According to r²SCAN, a Gd dopant on a Zr site (Gd_Zr) in ordered Hf0.5Zr0.5O2 in P-1, triclinic (chemically ordered alloy) has a unpaired electrons outside 4f shells (charge +1) of 0.0, a unpaired electrons outside 4f shells (charge 0) of 1 and a unpaired electrons outside 4f shells (charge -1) of 0.0.